Simulation summary

compound; space group; system; theory; result; experiment
monoclinic Zr₃S₃Se₂Te; Cm; -; r²SCAN+D3(BJ); "a 19.49 Å; unit-cell parameter b 3.761 Å; c 6.250 Å; crystal density 4.754 g/cm³; mean nearest-neighbour (NN) spacing 2.614 Å; ∠(a, c) of the conventional cell 92.59 °"; -
orthorhombic CdZn₃TeSSe₂; Amm2; -; r²SCAN; "a 4.101 Å; unit-cell parameter b 8.287 Å; c 11.69 Å; crystal density 5.234 g/cm³; mean nearest-neighbour (NN) spacing 2.481 Å"; -
tetragonal Au₃Cu; I4/mmm; -; r²SCAN; "a 4.002 Å; c 8.067 Å; crystal density 16.82 g/cm³; mean nearest-neighbour (NN) spacing 2.830 Å"; -
tetragonal Li₂TlPO₄; I4̄2m; -; r²SCAN; "a 5.260 Å; c 7.225 Å; crystal density 5.204 g/cm³; mean nearest-neighbour (NN) spacing 1.837 Å"; -
tetragonal CdZnGe₂Bi₄; I4̄; (001) in-plane biaxial strain of -1.5%; r²SCAN; "a 6.372 Å; c 12.93 Å; crystal density 7.333 g/cm³; mean nearest-neighbour (NN) spacing 2.748 Å; shortest Bi–neighbor distance in the first coordination shell 2.722 Å; distance from bismuth to the furthest atom in its first coordination sphere 2.857 Å"; -
monoclinic Ag₄Ni; C2/m; -; GGA-PBEsol; "a 4.857 Å; unit-cell parameter b 2.801 Å; c 11.45 Å; crystal density 10.56 g/cm³; mean nearest-neighbour (NN) spacing 2.705 Å; average distance from Ag to its 12 nearest neighbors 2.812 Å"; -
hexagonal AlB₂; P6/mmm; -; r²SCAN; "a 2.994 Å; c 3.261 Å; crystal density 3.187 g/cm³; mean nearest-neighbour (NN) spacing 1.945 Å; shortest B–neighbor distance in the first coordination shell 1.729 Å; distance from boron to the furthest atom in its first coordination sphere 1.729 Å"; a = 3.005 Å (hexagonal), density = 3.19 g/cm³ (298 K)
tetragonal CdHg₃Te₄; I4̄2m; under 2 GPa pressure; r²SCAN; "a 6.472 Å; c 12.95 Å; crystal density 7.500 g/cm³; mean nearest-neighbour (NN) spacing 2.800 Å; shortest Te–neighbor distance in the first coordination shell 2.797 Å; distance from tellurium to the furthest atom in its first coordination sphere 2.805 Å"; -
monoclinic SrCaGe₂Se₄; P2/m; (001) in-plane biaxial strain of +2.4%; r²SCAN; "a 7.396 Å; unit-cell parameter b 4.268 Å; c 7.127 Å; crystal density 4.630 g/cm³; mean nearest-neighbour (NN) spacing 2.930 Å; shortest Ca–neighbor distance in the first coordination shell 3.000 Å"; -
orthorhombic Cu₂SnS₃; Imm2; under 3 GPa pressure; r²SCAN; "a 3.831 Å; unit-cell parameter b 11.35 Å; c 5.313 Å; crystal density 4.914 g/cm³; mean nearest-neighbour (NN) spacing 2.288 Å; shortest Cu–neighbor distance in the first coordination shell 2.261 Å"; Cu2SnS3 (cubic, F-43m) at ambient pressure: density = 4.69 g/cm³ (X-ray density)
monoclinic Ag₂In₂SeS₃; C2; (001) in-plane biaxial strain of +0.5%; HSE; "a 12.99 Å; unit-cell parameter b 5.975 Å; c 5.971 Å; crystal density 5.007 g/cm³; mean nearest-neighbour (NN) spacing 2.519 Å; shortest S–neighbor distance in the first coordination shell 2.483 Å"; -
trigonal CsRb₃K₂As₂; P3m1; -; r²SCAN; "a 5.902 Å; c 11.05 Å; crystal density 3.075 g/cm³; mean nearest-neighbour (NN) spacing 3.527 Å; shortest As–neighbor distance in the first coordination shell 3.407 Å; distance from arsenic to the furthest atom in its first coordination sphere 3.887 Å"; -
VIr2Zn; P4/mmm; at 2 GPa; r²SCAN; "a 2.820 Å; c 6.825 Å; crystal density 15.32 g/cm³; mean nearest-neighbour (NN) spacing 2.607 Å; shortest Zn–neighbor distance in the first coordination shell 2.660 Å; distance from zinc to the furthest atom in its first coordination sphere 2.820 Å"; -
orthorhombic GaAl₄N₅; Immm; under 3 GPa pressure; r²SCAN; "a 2.870 Å; unit-cell parameter b 4.060 Å; c 14.37 Å; crystal density 4.913 g/cm³; mean nearest-neighbour (NN) spacing 2.012 Å; shortest Ga–neighbor distance in the first coordination shell 2.030 Å"; -
orthorhombic Ni₃Pd; Fmmm; -; r²SCAN; "a 5.107 Å; unit-cell parameter b 5.113 Å; c 7.196 Å; crystal density 9.986 g/cm³; mean nearest-neighbour (NN) spacing 2.550 Å; average distance from Ni to its 12 nearest neighbors 2.551 Å"; -
orthorhombic GaInNAs; Pmn2₁; (001) in-plane biaxial strain of -2%; r²SCAN; "a 3.703 Å; unit-cell parameter b 7.323 Å; c 5.427 Å; crystal density 6.172 g/cm³; mean nearest-neighbour (NN) spacing 2.113 Å; shortest Ga–neighbor distance in the first coordination shell 1.932 Å"; -
monoclinic PbCl₄; C2/c; -; r²SCAN+D3(BJ); "a 12.06 Å; unit-cell parameter b 5.349 Å; c 10.50 Å; crystal density 3.815 g/cm³; mean nearest-neighbour (NN) spacing 2.399 Å; ∠(a, c) of the conventional cell 116.2 °"; -
cubic Ca₂PdAu; Fm3̄m; -; r²SCAN; "a 7.117 Å; crystal density 7.068 g/cm³; mean nearest-neighbour (NN) spacing 3.082 Å; shortest Ca–neighbor distance in the first coordination shell 3.082 Å; distance from calcium to the furthest atom in its first coordination sphere 3.082 Å"; -
tetragonal MgAs₂; I4₁22; under 3 GPa pressure; r²SCAN; "a 7.744 Å; c 4.539 Å; crystal density 4.249 g/cm³; mean nearest-neighbour (NN) spacing 2.504 Å; shortest As–neighbor distance in the first coordination shell 2.452 Å; distance from arsenic to the furthest atom in its first coordination sphere 2.609 Å"; -
CuAuSn; I4/mmm; +1.5% uniaxial strain along [110]; r²SCAN; "a 4.144 Å; c 12.71 Å; crystal density 11.54 g/cm³; mean nearest-neighbour (NN) spacing 2.684 Å; shortest Au–neighbor distance in the first coordination shell 2.654 Å; distance from gold to the furthest atom in its first coordination sphere 2.972 Å"; -
2H-WSe₂; -; -; r²SCAN+rVV10; "a 3.300 Å; c 13.15 Å; crystal density 9.154 g/cm³; mean nearest-neighbour (NN) spacing 2.530 Å"; a = 3.29, c = 12.95 Å (hexagonal), density = 9.32 g/cm³
Ge3Si11; R3m; +2.4% uniaxial strain along [1-100]; HSE; "a 3.945 Å; c 66.27 Å; crystal density 2.983 g/cm³; mean nearest-neighbour (NN) spacing 2.368 Å; shortest Ge–neighbor distance in the first coordination shell 2.394 Å; distance from germanium to the furthest atom in its first coordination sphere 2.414 Å"; -
orthorhombic RbMgAuTe₂; Cmme; -; r²SCAN; "a 6.824 Å; unit-cell parameter b 15.29 Å; c 6.634 Å; crystal density 5.393 g/cm³; mean nearest-neighbour (NN) spacing 2.894 Å"; -
Zr6Ta3Ir2Rh; Cmmm; +2.25% biaxial strain in the (100) plane; GGA-PBEsol; "a 4.546 Å; unit-cell parameter b 14.27 Å; c 6.973 Å; crystal density 11.58 g/cm³; mean nearest-neighbour (NN) spacing 2.834 Å; shortest Ta–neighbor distance in the first coordination shell 2.929 Å"; -